Simulation summary

With PET-OMat-S (machine-learned potential), we obtain for tetragonal Ni₄Al (I4/m) a Voigt–Reuss–Hill shear modulus of 79.40 GPa, a Hill Young's modulus EH of 208.7 GPa, an elastic stiffness coefficient c11 of 272.4 GPa, an elastic stiffness coefficient c12 of 133.6 GPa, an elastic stiffness coefficient c13 of 154.9 GPa and an elastic stiffness coefficient c33 of 251.1 GPa.

With MS1, we obtain for triclinic AlInTeS₅ (P1) an electron effective mass of 0.86 m₀.

Calculations on tetragonal CO₂ (P4₂/mnm) (P41212 before optimization) with r2SCAN+D3(BJ)-ATM yield a ΔHf of -1.40 eV/atom.

Calculations on orthorhombic Hg₂AgSb (Amm2) with r2SCAN meta-GGA (remark: doubtful) yield a DOS within ~0.2 eV of EF of 0.164 states/eV per atom and a mean Fermi velocity ⟨vF⟩ of 7.511 10⁵ m/s.

Calculations on trigonal BaLuP₂O₈ (P3̄m1) (+2% (0001) biaxial strain, out-of-plane dimension fixed) with BEEF-vdW yield a theoretical bandgap energy of 0.00 eV.

With r2SCAN meta-GGA, we obtain for orthorhombic Mg₃HgSe₄ (Pmm2) (remark: without LO-TO splitting) a highest Γ-point phonon frequency of 311 1/cm.

Calculations on monoclinic Y₄SiO₈ (C2/m) with r2SCAN meta-GGA yield an atomic volume of 13.7 Å³ per atom.

With DFT (PBEsol), we obtain for trigonal InGeO₃ (P3̄1m) a lowest optical-branch frequency at the BZ center (negative for an imaginary mode) of 79.25 1/cm, a relative permittivity εr (electronic contribution, averaged over directions) of 4.298 and an isotropically averaged refractive index n(λ → ∞) of 2.073.